tetragonal RhBa₂O₄ [I4/mmm] by DFT (r2SCAN) -> mean Bader basin volume (Ba) 22.6 Å³, mean Bader basin volume (Rh) 10.7 Å³, mean Bader basin volume (O) 12.8 Å³
monoclinic C₈H₁₀Cl₂MnN₄O₂ [C2/c] by r2SCAN+rVV10 -> mean Bader basin volume (Mn) 10.9 Å³, mean Bader basin volume (C) 9.0 Å³, mean Bader basin volume (O) 18.7 Å³, mean Bader basin volume (N) 13.3 Å³, mean Bader basin volume (H) 4.5 Å³, mean Bader basin volume (Cl) 33.4 Å³
tetragonal Rh₄MnSr₂As₃ [P4̄m2] by DFT (r2SCAN) -> mean Bader basin volume (Sr) 17.1 Å³, mean Bader basin volume (Mn) 13.0 Å³, mean Bader basin volume (Rh) 20.0 Å³, mean Bader basin volume (As) 19.2 Å³
monoclinic VTlI₃ [C2/c] by r2SCAN+U+rVV10 -> mean Bader basin volume (Tl) 33.7 Å³, mean Bader basin volume (V) 13.1 Å³, mean Bader basin volume (I) 43.5 Å³
hexagonal CuLa₃GeSe₇ [P6₃] by r2SCAN+rVV10 -> mean Bader basin volume (La) 21.6 Å³, mean Bader basin volume (Cu) 14.7 Å³, mean Bader basin volume (Ge) 14.6 Å³, mean Bader basin volume (Se) 30.3 Å³
monoclinic Ti₂HgCaO₆ [C2/c] by DFT (r2SCAN) -> mean Bader basin volume (Ca) 12.3 Å³, mean Bader basin volume (Hg) 21.5 Å³, mean Bader basin volume (Ti) 7.8 Å³, mean Bader basin volume (O) 15.8 Å³
tetragonal GaInAu₂Sr [I4̄m2] by DFT (r2SCAN) -> mean Bader basin volume (Sr) 19.7 Å³, mean Bader basin volume (Au) 28.6 Å³, mean Bader basin volume (In) 21.0 Å³, mean Bader basin volume (Ga) 18.7 Å³
monoclinic C₁₀H₁₈CuN₂O₈ [P2₁/c] by r2SCAN+rVV10 -> mean Bader basin volume (N) 11.5 Å³, mean Bader basin volume (H) 5.3 Å³, mean Bader basin volume (Cu) 9.5 Å³, mean Bader basin volume (C) 8.2 Å³, mean Bader basin volume (O) 15.9 Å³
Cu2InAlSe4 [I-42m] by DFT (r2SCAN) -> mean Bader basin volume (Cu) 15.4 Å³, mean Bader basin volume (In) 20.8 Å³, mean Bader basin volume (Al) 6.6 Å³, mean Bader basin volume (Se) 31.5 Å³
monoclinic Ti₄LuCa₃O₁₂ [Pm] by r2SCAN+U -> mean Bader basin volume (Ca) 11.2 Å³, mean Bader basin volume (Lu) 11.7 Å³, mean Bader basin volume (Ti) 6.9 Å³, mean Bader basin volume (O) 12.5 Å³
orthorhombic SnTiPt₂ [Cmcm] by DFT (r2SCAN) -> mean Bader basin volume (Pt) 21.3 Å³, mean Bader basin volume (Ti) 9.4 Å³, mean Bader basin volume (Sn) 18.0 Å³
Sr2PtZn3Al4 [P-4m2] by DFT (r2SCAN) -> mean Bader basin volume (Sr) 18.9 Å³, mean Bader basin volume (Pt) 32.4 Å³, mean Bader basin volume (Zn) 24.4 Å³, mean Bader basin volume (Al) 15.2 Å³